compound, space group, case, theory, DOS within ~0.4 eV of E_F [states/eV per atom]
CaRhP, P213, -, r2SCAN, 0.280
Zr3Pt2PdZn3, P31m, "substitutional Hg impurity at the Zn site, sublattice concentration 1/9", rev-vdW-DF2, 0.630